We ran HSE06 hybrid DFT on kesterite AZTS and found that its net magnetization is 0.0 μB/atom.